Computed values

[G0W0 from r2SCAN + r2SCAN relaxation energies] ferroelectric orthorhombic zirconia, Ag substituting for Zr (remark: less sure for a partly filled d or f shell; the host's gap may be too narrow; not converged with the cell's size; not checked against measurements): (0/+) CTL above the VBM = 0.65 eV, (−/0) CTL above the VBM = 1.05 eV, (2−/−) CTL above the VBM = 1.83 eV, (3−/2−) CTL above the VBM = 2.83 eV
[r2SCAN+rVV10 with HSE06 band edges] cristobalite-like germanium diselenide (I-42d), interstitial Si atom (remark: a lower state may be missing): (2−/−) CTL above the VBM = 1.64 eV, (2−/−) CTL below the CBM = 0.73 eV
[HSE] 2H-molybdenum diselenide, interstitial As atom (remark: a lower state may be missing; this method missed its lab check): (−/0) CTL above the VBM = 0.45 eV, (−/0) CTL below the CBM = 0.97 eV
[HSE] monoclinic hafnium oxide, interstitial H atom adjacent to an interstitial N atom, spin state with total moment 0 μB for defect charge 0 and 1 μB for defect charge -1 (remark: one charge is never the lowest (negative U)): (−/0) CTL above the VBM = 3.87 eV, (−/0) CTL below the CBM = 1.85 eV
[HSE] diamond cubic silicon, interstitial Os atom, lowest-energy structure taken separately for each charge: (−/0) CTL above the VBM = 1.13 eV, pressure coefficient of the (0/-1) transition level relative to the valence band maximum = -17 meV/GPa, d(E_C − E_T)/dp, 0/-1 level = 0 meV/GPa; vs expt.: Si (Fd-3m): defect level below the conduction band 0.22 eV (for Os, acceptor, probably interstitial)
[r2SCAN+rVV10] P_Se in a puckered GeSe single layer without substrate (remark: such values missed their lab check): (−/0) CTL above the VBM = 0.54 eV, (−/0) CTL below the CBM = 1.07 eV, charge-state transition energy E(0/-1) on the absolute vacuum scale = -4.45 eV
[HSE] wurtzite indium nitride, C substituting for N (remark: an unsure finite-size correction; this method missed its lab check): (−/0) CTL above the VBM = 0.51 eV, (−/0) CTL below the CBM = 0.16 eV
[HSE] monoclinic GaAl7N8 (Cm), Ni substituting for Al, alloy with ordered site occupancy, 2a crystallographic site with 4 adjacent nitrogen atoms, 1.90 Å away on average (remark: less sure for a partly filled d or f shell; the host's gap may be too narrow; this method missed its lab check): (0/+) CTL above the VBM = 0.12 eV, (0/+) CTL below the CBM = 5.11 eV, (−/0) CTL above the VBM = 2.09 eV, (−/0) CTL below the CBM = 3.14 eV, (2−/−) CTL above the VBM = 4.69 eV, (2−/−) CTL below the CBM = 0.54 eV